Calculated properties

Q: What does DFT (r2SCAN) give for Ca2BN2 (I4/mmm, No. 139)?
A: The mean Bader charge (Ca) is 1.45 e, the mean Bader charge (B) is 2.05 e and the mean Bader charge (N) is -2.41 e.

Task: estimate the DFT (r2SCAN) result for Sc2GaGe2 (Immm, No. 71).
Answer: mean Bader charge (Sc) 1.50 e, mean Bader charge (Ga) -0.40 e and mean Bader charge (Ge) -1.30 e

Task: estimate the DFT (r2SCAN) result for Mg2PH (R-3m).
Answer: mean Bader charge (Mg) 1.64 e, mean Bader charge (P) -2.44 e and mean Bader charge (H) -0.84 e

Q: What does DFT (r2SCAN) give for VRu2Rh5 (Fmm2, No. 42)?
A: The mean Bader charge (V) is 1.26 e, the mean Bader charge (Ru) is 0.04 e and the mean Bader charge (Rh) is -0.27 e.

Q: What does DFT (r2SCAN) give for CrMnRh2 (P4/mmm, No. 123)?
A: The mean Bader charge (Cr) is 0.84 e, the mean Bader charge (Mn) is 0.69 e and the mean Bader charge (Rh) is -0.77 e.

Q: What does r²SCAN+rVV10 give for ordered TlBr0.5Cl0.5 (Fm-3m, No. 225)?
A: The mean Bader charge (Tl) is 0.70 e, the mean Bader charge (Br) is -0.65 e and the mean Bader charge (Cl) is -0.74 e.

Task: estimate the DFT (r2SCAN) result for CsHgRhF6 (P312).
Answer: mean Bader charge (Cs) 0.96 e, mean Bader charge (Hg) 1.29 e, mean Bader charge (Rh) 1.68 e and mean Bader charge (F) -0.66 e

Task: estimate the DFT (r2SCAN) result for ZrFe2GeC (Cmcm).
Answer: mean Bader charge (Zr) 1.87 e, mean Bader charge (Fe) 0.26 e, mean Bader charge (Ge) -0.75 e and mean Bader charge (C) -1.63 e

Q: What does DFT (r2SCAN) give for Cr3IrB3 (Cmcm)?
A: The mean Bader charge (Cr) is 0.92 e, the mean Bader charge (Ir) is -0.95 e and the mean Bader charge (B) is -0.61 e.

Task: estimate the r²SCAN+rVV10 result for KLiUSe3 (Cmcm, No. 63).
Answer: mean Bader charge (K) 0.83 e, mean Bader charge (Li) 0.86 e, mean Bader charge (U) 1.96 e and mean Bader charge (Se) -1.22 e

Q: What does DFT (r2SCAN) give for BaIrAl2 (R-3m)?
A: The mean Bader charge (Ba) is 1.21 e, the mean Bader charge (Ir) is -4.22 e and the mean Bader charge (Al) is 1.50 e.

Task: estimate the DFT (r2SCAN) result for Sr2ZnAl (Amm2, No. 38).
Answer: mean Bader charge (Sr) 1.25 e, mean Bader charge (Zn) -1.71 e and mean Bader charge (Al) -0.80 e

Q: What does DFT (r2SCAN) give for Sc6Ge2SbS3 (C2/m)?
A: The mean Bader charge (Sc) is 1.63 e, the mean Bader charge (Ge) is -1.85 e, the mean Bader charge (Sb) is -1.54 e and the mean Bader charge (S) is -1.51 e.

Q: What does r²SCAN+rVV10 give for VWSb (I4/mmm, No. 139)?
A: The mean Bader charge (V) is 0.74 e, the mean Bader charge (W) is -0.33 e and the mean Bader charge (Sb) is -0.41 e.

Task: estimate the r²SCAN+rVV10 result for BiIn2Se4I (Pnma, No. 62).
Answer: mean Bader charge (Bi) 1.13 e, mean Bader charge (In) 1.17 e, mean Bader charge (Se) -0.77 e and mean Bader charge (I) -0.42 e

Q: What does DFT (r2SCAN) give for Ba2MgAu7 (P-4m2, No. 115)?
A: The mean Bader charge (Ba) is 1.38 e, the mean Bader charge (Mg) is 1.53 e and the mean Bader charge (Au) is -0.61 e.